DFT results

Formula & System & Functional & Remark & Binding energy (positive if bound) relative to 2 separate atoms of interstitial H 6.2 Å into the orthorhombic Hf0.5Zr0.5O2 (Fermi level at mid-gap of orthorhombic Hf0.5Zr0.5O2) [eV] \\
\hline
V_O–2H complex near the o-Hf0.5Zr0.5O2(100)/a-SiO2 interface & located 3.0 Å inside the orthorhombic Hf0.5Zr0.5O2 layer from interface 1 & r²SCAN & one site in one model; a nearby site is lower; a lower state of another sort isn't counted; not checked against measurements & 0.43 \\